Calculated properties

r2SCAN+rVV10 gives the VN/o-HfO2/VN stack in short circuit ((001)-oriented Pca2_1 film, N-terminated (111) electrodes) (8 cation planes thick, rock-salt VN strained to fit the film, abrupt single-domain model, polarization counted from cubic fluorite, at the interface that the polarization points toward) (remark: not checked against measurements; an electrode reconstructed; the film reconstructed here) an areal density of contacts from the film's O to the electrode's V of 2.5 per nm², a shortest length of contacts from the film's O to the electrode's V of 1.89 Å, a mean length of contacts from the film's O to the electrode's V of 1.95 Å, an areal density of contacts from the film's Hf to the electrode's N of 15.3 per nm², a shortest length of contacts from the film's Hf to the electrode's N of 2.17 Å and a mean length of contacts from the film's Hf to the electrode's N of 2.50 Å. r2SCAN+rVV10 gives a tetragonal P4mm BaTiO3(001) ferroelectric capacitor with V(001) electrodes under short-circuit boundary conditions (17 cation planes thick, ending in BaO, bcc V strained to fit the film, abrupt single-domain model, polarity named as it started, at the interface that the polarization points toward) (remark: not checked against measurements; the electrode is strained by up to 5.9%; the film lost most of its polarization as it relaxed) an areal density of contacts from the film's O to the electrode's V of 6.4 per nm², a shortest length of contacts from the film's O to the electrode's V of 1.81 Å, a mean length of contacts from the film's O to the electrode's V of 1.81 Å, an areal density of contacts from the film's Ba to the electrode's V of 31.8 per nm², a shortest length of contacts from the film's Ba to the electrode's V of 2.88 Å and a mean length of contacts from the film's Ba to the electrode's V of 3.49 Å.